| Compound | Space group | Method | a [Å] | Unit-cell edge length c [Å] | Mass density [g/cm^3] | Average distance from each atom to its closest neighbor [Å] |
|---|---|---|---|---|---|---|
| Sc2InAlO6 | R3 | DFT-r2SCAN | 5.257 | 13.87 | 4.918 | 1.982 |